Relaxed structures from a DFT study of N(CH3)2 adsorbed on Al/Rh-terminated RhAl(110) precovered with 15.8 Al per nm²

They can include metastable forms and reference structures, such as a clean host or a free molecule. Learned potentials proposed many of the starting structures, and made any amorphous part.

A slab (Al48C2H6NRh32), relaxed in rev-vdW-DF2 with the first 32 atoms held:
89
Lattice="10.3569 0 0 -3.4523 9.7646 0 0 0 25" pbc="T T F"
Rh 0.863 1.221 6
Al 3.452 1.221 6
Rh 6.042 1.221 6
Al 8.631 1.221 6
Al 0 3.662 6
Rh 2.589 3.662 6
Al 5.178 3.662 6
Rh 7.768 3.662 6
Rh -0.863 6.103 6
Al 1.726 6.103 6
Rh 4.315 6.103 6
Al 6.905 6.103 6
Al -1.726 8.544 6
Rh 0.863 8.544 6
Al 3.452 8.544 6
Rh 6.042 8.544 6
Al 0 0 8.114
Rh 2.589 0 8.114
Al 5.178 0 8.114
Rh 7.768 0 8.114
Rh -0.863 2.441 8.114
Al 1.726 2.441 8.114
Rh 4.315 2.441 8.114
Al 6.905 2.441 8.114
Al -1.726 4.882 8.114
Rh 0.863 4.882 8.114
Al 3.452 4.882 8.114
Rh 6.042 4.882 8.114
Rh -2.589 7.324 8.114
Al 0 7.324 8.114
Rh 2.589 7.324 8.114
Al 5.179 7.324 8.114
Rh 0.857 1.223 10.232
Al 3.441 1.217 10.247
Rh 6.048 1.212 10.197
Rh 2.571 3.667 10.226
Al 5.165 3.652 10.2
Rh 7.784 3.664 10.198
Rh -0.858 6.102 10.238
Al 1.715 6.087 10.235
Rh 4.317 6.105 10.182
Al 6.921 6.127 10.243
Rh 0.842 8.548 10.193
Al 3.466 8.549 10.222
Rh 6.056 8.542 10.229
Al 8.635 1.228 10.261
Al -0.004 3.669 10.285
Al -1.731 8.548 10.279
Al 10.318 0.012 12.326
Al 6.895 2.437 12.284
Al 1.701 2.465 12.317
Al 3.469 4.919 12.344
Rh 6.032 4.867 12.256
Al 8.624 4.892 12.348
Rh 2.593 7.325 12.266
Al -0.017 7.356 12.324
Al 1.716 9.753 12.285
Rh 2.609 0.02 12.436
Rh 4.331 2.442 12.352
Rh 9.464 2.472 12.43
Al 5.184 7.3 12.373
Rh 4.29 9.757 12.411
Rh 0.888 4.921 12.52
Rh -2.576 7.333 12.502
Al 6.731 5.788 14.421
Al 3.458 8.33 14.408
Al 5.122 3.675 14.454
Al 1.494 6.569 14.513
Al 3.176 1.662 14.554
Al -2.264 9.428 14.721
Al 8.793 0.374 14.779
Al 5.997 1.126 14.762
Al 0.305 2.189 14.795
Al 7.976 2.978 14.778
Al 2.194 4.08 14.838
Al 0.49 8.992 14.78
Al -0.425 4.704 14.922
Al -1.409 7.074 15.061
Al 4.039 5.93 15.565
Al 5.89 7.764 15.881
N 4.789 6.713 17.249
H 3.265 8.177 17.45
H 6.272 5.214 17.485
C 5.572 5.796 18.103
C 3.851 7.494 18.082
H 4.906 5.093 18.635
H 3.154 6.827 18.62
H 4.401 8.092 18.83
H 6.15 6.36 18.856

A slab (Al48C2H6NRh32), relaxed in rev-vdW-DF2 with the first 32 atoms held:
89
Lattice="10.3569 0 0 -3.4523 9.7646 0 0 0 25" pbc="T T F"
Rh 0.863 1.221 6
Al 3.452 1.221 6
Rh 6.042 1.221 6
Al 8.631 1.221 6
Al 0 3.662 6
Rh 2.589 3.662 6
Al 5.178 3.662 6
Rh 7.768 3.662 6
Rh -0.863 6.103 6
Al 1.726 6.103 6
Rh 4.315 6.103 6
Al 6.905 6.103 6
Al -1.726 8.544 6
Rh 0.863 8.544 6
Al 3.452 8.544 6
Rh 6.042 8.544 6
Al 0 0 8.114
Rh 2.589 0 8.114
Al 5.178 0 8.114
Rh 7.768 0 8.114
Rh -0.863 2.441 8.114
Al 1.726 2.441 8.114
Rh 4.315 2.441 8.114
Al 6.905 2.441 8.114
Al -1.726 4.882 8.114
Rh 0.863 4.882 8.114
Al 3.452 4.882 8.114
Rh 6.042 4.882 8.114
Rh -2.589 7.324 8.114
Al 0 7.324 8.114
Rh 2.589 7.324 8.114
Al 5.179 7.324 8.114
Rh 0.844 1.225 10.227
Al 3.439 1.21 10.2
Rh 6.058 1.223 10.198
Al -0.011 3.646 10.236
Rh 2.591 3.663 10.182
Al 5.195 3.685 10.243
Rh 7.773 3.661 10.238
Rh -0.884 6.107 10.193
Al 1.74 6.107 10.221
Rh 4.329 6.101 10.229
Al -1.738 8.54 10.247
Rh 0.869 8.536 10.196
Rh 6.036 8.547 10.232
Al 8.627 1.228 10.286
Al 6.899 6.107 10.279
Al 3.456 8.551 10.261
Al 10.331 0.024 12.319
Rh 4.305 2.425 12.254
Al 1.742 2.477 12.344
Al 6.897 2.451 12.348
Rh 0.868 4.884 12.267
Al 8.613 4.916 12.325
Al -0.01 7.311 12.285
Al 5.139 7.334 12.325
Al 1.716 9.76 12.283
Rh 2.604 0 12.352
Rh 7.737 0.031 12.43
Al 3.459 4.859 12.373
Rh -2.569 7.343 12.436
Rh 2.564 7.315 12.408
Rh -0.839 2.481 12.523
Rh 6.054 4.891 12.501
Al 5.007 3.341 14.419
Al 1.735 5.891 14.407
Al 3.395 1.234 14.455
Al -0.228 4.13 14.517
Al -2.001 8.985 14.555
Al 6.367 6.989 14.717
Al 6.251 0.54 14.774
Al 0.469 1.64 14.838
Al -1.235 6.551 14.783
Al 3.619 7.699 14.773
Al 0.821 8.45 14.759
Al 5.482 9.517 14.797
Al 8.205 2.267 14.927
Al 7.213 4.634 15.073
Al 2.311 3.492 15.564
Al 4.168 5.322 15.875
N 3.064 4.276 17.247
H 1.543 5.743 17.444
H 4.544 2.773 17.492
C 3.842 3.357 18.104
C 2.129 5.061 18.078
H 3.173 2.658 18.635
H 1.432 4.398 18.619
H 2.681 5.662 18.823
H 4.419 3.922 18.858

A slab (Al48C2H6NRh32), relaxed in rev-vdW-DF2 with the first 32 atoms held:
89
Lattice="10.3569 0 0 -3.4523 9.7646 0 0 0 25" pbc="T T F"
Rh 0.863 1.221 6
Al 3.452 1.221 6
Rh 6.042 1.221 6
Al 8.631 1.221 6
Al 0 3.662 6
Rh 2.589 3.662 6
Al 5.178 3.662 6
Rh 7.768 3.662 6
Rh -0.863 6.103 6
Al 1.726 6.103 6
Rh 4.315 6.103 6
Al 6.905 6.103 6
Al -1.726 8.544 6
Rh 0.863 8.544 6
Al 3.452 8.544 6
Rh 6.042 8.544 6
Al 0 0 8.114
Rh 2.589 0 8.114
Al 5.178 0 8.114
Rh 7.768 0 8.114
Rh -0.863 2.441 8.114
Al 1.726 2.441 8.114
Rh 4.315 2.441 8.114
Al 6.905 2.441 8.114
Al -1.726 4.882 8.114
Rh 0.863 4.882 8.114
Al 3.452 4.882 8.114
Rh 6.042 4.882 8.114
Rh -2.589 7.324 8.114
Al 0 7.324 8.114
Rh 2.589 7.324 8.114
Al 5.179 7.324 8.114
Rh 0.844 1.225 10.227
Al 3.437 1.208 10.228
Rh 6.04 1.228 10.204
Rh 2.582 3.658 10.206
Al 5.183 3.666 10.216
Rh 7.791 3.659 10.231
Rh -0.86 6.096 10.237
Al 1.723 6.084 10.235
Rh 4.317 6.103 10.169
Al 6.92 6.113 10.244
Rh 0.851 8.535 10.199
Al 3.445 8.562 10.224
Rh 6.05 8.56 10.214
Al 8.622 1.244 10.291
Al -0.006 3.659 10.301
Al -1.731 8.539 10.26
Al 5.131 7.351 12.203
Al 10.3 0.04 12.309
Al 1.702 2.421 12.312
Rh 4.296 2.449 12.317
Al 3.501 4.923 12.341
Rh 6.043 4.875 12.317
Al -0.008 7.311 12.338
Rh 2.573 7.323 12.31
Al 1.69 9.748 12.294
Rh 7.706 0.019 12.409
Al 6.905 2.444 12.356
Rh 0.959 4.863 12.44
Al 8.615 4.92 12.383
Rh -0.861 9.736 12.4
Rh -2.589 7.326 12.477
Rh 9.464 2.507 12.577
Al 5.256 3.501 14.382
Al 6.234 6.519 14.378
Al 3.313 1.388 14.472
Al 1.602 6.342 14.511
Al 3.756 7.89 14.52
Al -2.19 9.075 14.58
Al 6.189 0.719 14.736
Al -0.29 4.366 14.675
Al 8.88 0.065 14.788
Al 2.313 3.799 14.807
Al 0.42 1.869 14.855
Al 0.498 8.702 14.88
Al -1.504 6.616 14.973
Al 8.044 2.62 15.144
Al 4.125 5.53 15.776
Al 6.751 4.757 16.209
N 5.177 5.226 17.446
H 5.753 7.258 17.647
H 4.537 3.214 17.652
C 4.705 4.101 18.283
C 5.399 6.429 18.278
H 3.758 4.355 18.791
H 4.464 6.743 18.775
H 5.454 3.848 19.054
H 6.156 6.231 19.058

A slab (Al48C2H6NRh32), relaxed in rev-vdW-DF2 with the first 32 atoms held:
89
Lattice="10.3569 0 0 -3.4523 9.7646 0 0 0 25" pbc="T T F"
Rh 0.863 1.221 6
Al 3.452 1.221 6
Rh 6.042 1.221 6
Al 8.631 1.221 6
Al 0 3.662 6
Rh 2.589 3.662 6
Al 5.178 3.662 6
Rh 7.768 3.662 6
Rh -0.863 6.103 6
Al 1.726 6.103 6
Rh 4.315 6.103 6
Al 6.905 6.103 6
Al -1.726 8.544 6
Rh 0.863 8.544 6
Al 3.452 8.544 6
Rh 6.042 8.544 6
Al 0 0 8.114
Rh 2.589 0 8.114
Al 5.178 0 8.114
Rh 7.768 0 8.114
Rh -0.863 2.441 8.114
Al 1.726 2.441 8.114
Rh 4.315 2.441 8.114
Al 6.905 2.441 8.114
Al -1.726 4.882 8.114
Rh 0.863 4.882 8.114
Al 3.452 4.882 8.114
Rh 6.042 4.882 8.114
Rh -2.589 7.324 8.114
Al 0 7.324 8.114
Rh 2.589 7.324 8.114
Al 5.179 7.324 8.114
Rh 0.835 1.231 10.202
Al 3.458 1.226 10.207
Rh 6.058 1.213 10.223
Rh 2.589 3.662 10.189
Rh 7.768 3.662 10.239
Rh -0.879 6.111 10.223
Al 1.72 6.098 10.207
Rh 4.343 6.093 10.202
Al -1.74 8.533 10.242
Rh 0.863 8.544 10.18
Rh 6.042 8.544 10.237
Al 3.466 8.555 10.242
Al 8.627 1.22 10.291
Al -0.013 3.658 10.253
Al 5.192 3.665 10.253
Al 6.909 6.103 10.291
Rh 2.589 0.03 12.273
Al 10.337 0.031 12.327
Rh 4.296 2.435 12.337
Al 6.913 2.409 12.332
Al 1.724 2.452 12.297
Al -1.735 4.915 12.333
Rh 0.883 4.888 12.338
Al 3.454 4.872 12.297
Rh 2.589 7.294 12.274
Al 5.198 7.293 12.327
Al 0.015 7.378 12.34
Al 1.711 9.71 12.34
Rh -0.849 2.468 12.477
Rh 6.027 4.856 12.476
Rh -2.565 7.358 12.492
Rh 4.292 9.73 12.492
Al 3.564 1.085 14.425
Al 1.614 6.24 14.426
Al 3.586 7.961 14.535
Al -1.859 9.129 14.535
Al 5.376 3.063 14.6
Al -0.197 4.262 14.6
Al 0.59 1.804 14.821
Al 2.589 3.663 14.768
Al 4.588 5.521 14.821
Al 6.317 0.617 14.883
Al 8.25 2.447 14.879
Al 7.285 4.879 14.879
Al -1.139 6.708 14.884
Al 6.53 7.353 14.92
Al 5.553 9.737 14.921
Al 0.863 8.546 15.728
N 0.866 8.552 17.541
H 2.862 0.303 17.699
H 2.325 7.039 17.706
C 1.705 7.687 18.346
C 0.031 9.424 18.342
H 4.09 0.32 18.994
H 1.101 7.031 19.006
H 2.386 8.271 18.999
H -0.649 8.847 19.002

A slab (Al48C2H6NRh32), relaxed in rev-vdW-DF2 with the first 32 atoms held:
89
Lattice="10.3569 0 0 -3.4523 9.7646 0 0 0 25" pbc="T T F"
Rh 0.863 1.221 6
Al 3.452 1.221 6
Rh 6.042 1.221 6
Al 8.631 1.221 6
Al 0 3.662 6
Rh 2.589 3.662 6
Al 5.178 3.662 6
Rh 7.768 3.662 6
Rh -0.863 6.103 6
Al 1.726 6.103 6
Rh 4.315 6.103 6
Al 6.905 6.103 6
Al -1.726 8.544 6
Rh 0.863 8.544 6
Al 3.452 8.544 6
Rh 6.042 8.544 6
Al 0 0 8.114
Rh 2.589 0 8.114
Al 5.178 0 8.114
Rh 7.768 0 8.114
Rh -0.863 2.441 8.114
Al 1.726 2.441 8.114
Rh 4.315 2.441 8.114
Al 6.905 2.441 8.114
Al -1.726 4.882 8.114
Rh 0.863 4.882 8.114
Al 3.452 4.882 8.114
Rh 6.042 4.882 8.114
Rh -2.589 7.324 8.114
Al 0 7.324 8.114
Rh 2.589 7.324 8.114
Al 5.179 7.324 8.114
Rh 0.867 1.203 10.226
Rh 6.054 1.233 10.184
Rh 2.569 3.667 10.224
Al 5.194 3.676 10.229
Rh 7.795 3.664 10.241
Rh -0.872 6.091 10.187
Rh 4.32 6.122 10.191
Rh 0.854 8.524 10.222
Al 3.457 8.546 10.242
Rh 6.062 8.53 10.233
Al 3.452 1.202 10.252
Al 8.648 1.212 10.256
Al 0.023 3.665 10.294
Al 1.714 6.083 10.265
Al 6.92 6.088 10.268
Al -1.709 8.521 10.274
Al 5.217 0.08 12.223
Al 3.489 4.979 12.224
Al 1.76 2.327 12.288
Al 6.945 2.428 12.288
Al -1.556 4.822 12.343
Al 0.056 7.113 12.292
Al 5.205 7.299 12.305
Al -3.369 9.694 12.313
Rh 7.761 0.007 12.412
Rh -0.844 2.407 12.449
Rh 4.303 2.505 12.35
Rh 6.025 4.882 12.434
Rh 2.552 7.382 12.396
Rh -2.541 7.236 12.46
Rh -0.788 9.668 12.505
Rh 1.133 4.713 13.164
Al 9.152 0.683 14.542
Al 3.896 1.195 14.531
Al 5.672 3.326 14.509
Al 3.069 3.614 14.484
Al 3.925 8.213 14.539
Al 1.25 8.53 14.48
Al 7.471 5.538 14.598
Al 0.509 2.747 14.732
Al -1.176 7.618 14.713
Al 6.605 8 14.738
Al 6.568 0.894 14.835
Al 1.46 0.31 14.948
Al 8.335 3.103 14.905
Al 4.908 5.781 14.876
Al 2.276 6.162 14.893
Al -0.236 5.188 15.348
N 1.241 5.75 16.608
H 2.027 3.764 16.83
H 0.499 7.713 17.01
C 1.849 4.674 17.425
C 0.992 6.881 17.531
H 2.815 5.004 17.846
H 1.943 7.251 17.953
H 1.176 4.398 18.256
H 0.343 6.555 18.362

A slab (Al48Rh32), relaxed in rev-vdW-DF2 with the first 32 atoms held:
80
Lattice="10.3569 0 0 -3.4523 9.7646 0 0 0 25" pbc="T T F"
Rh 0.863 1.221 6
Al 3.452 1.221 6
Rh 6.042 1.221 6
Al 8.631 1.221 6
Al 0 3.662 6
Rh 2.589 3.662 6
Al 5.178 3.662 6
Rh 7.768 3.662 6
Rh -0.863 6.103 6
Al 1.726 6.103 6
Rh 4.315 6.103 6
Al 6.905 6.103 6
Al -1.726 8.544 6
Rh 0.863 8.544 6
Al 3.452 8.544 6
Rh 6.042 8.544 6
Al 0 0 8.114
Rh 2.589 0 8.114
Al 5.178 0 8.114
Rh 7.768 0 8.114
Rh -0.863 2.441 8.114
Al 1.726 2.441 8.114
Rh 4.315 2.441 8.114
Al 6.905 2.441 8.114
Al -1.726 4.882 8.114
Rh 0.863 4.882 8.114
Al 3.452 4.882 8.114
Rh 6.042 4.882 8.114
Rh -2.589 7.324 8.114
Al 0 7.324 8.114
Rh 2.589 7.324 8.114
Al 5.179 7.324 8.114
Rh 0.853 1.222 10.225
Al 3.442 1.209 10.225
Rh 6.054 1.217 10.197
Rh 2.578 3.665 10.194
Al 5.191 3.674 10.229
Rh 7.775 3.662 10.228
Rh -0.873 6.104 10.225
Al 1.715 6.091 10.225
Rh 4.328 6.099 10.197
Rh 0.852 8.547 10.194
Rh 6.049 8.544 10.228
Al 3.464 8.556 10.229
Al 8.635 1.222 10.276
Al -0.006 3.66 10.271
Al 6.909 6.105 10.276
Al -1.732 8.543 10.271
Al 10.353 0.005 12.336
Rh 4.315 2.44 12.28
Al 6.907 2.418 12.312
Al 1.725 2.463 12.309
Al 3.452 4.88 12.305
Al 8.627 4.888 12.336
Al -0.001 7.346 12.309
Rh 2.588 7.322 12.28
Al 5.181 7.3 12.312
Al 1.725 9.763 12.305
Rh 2.606 0.009 12.411
Rh 0.879 4.891 12.411
Rh 6.025 4.87 12.429
Rh 4.299 9.753 12.429
Rh -0.863 2.446 12.458
Rh -2.589 7.329 12.459
Al 3.336 1.524 14.472
Al 5.304 3.299 14.488
Al 1.61 6.407 14.472
Al 3.578 8.181 14.488
Al 8.928 0.238 14.827
Al 6.229 0.854 14.819
Al 0.468 2.11 14.826
Al 8.172 2.703 14.837
Al 2.415 3.968 14.819
Al -0.289 4.572 14.784
Al 7.202 5.12 14.828
Al 4.503 5.736 14.819
Al -1.258 6.992 14.826
Al 6.446 7.585 14.838
Al 0.689 8.85 14.819
Al -2.015 9.454 14.784
